Simulation summary

| Compound | Case | Theory | Remark | Fermi contact term for ⁶¹Ni [MHz] |
|---|---|---|---|---|
| monoclinic HfO2 | interstitial nickel (Ni_{i}), charge +1, spin 1/2, about Ci symmetry, nucleus: Ni with 4 O at 1.98 to 1.99 Å and 2 Hf at 2.47 to 2.48 Å, part of the defect and with the most spin | HSE06 | transition-metal guests' couplings missed their lab check; much of the isotropic part may be the PAW potential's error; the orbital term is left out, and may be large | 128 |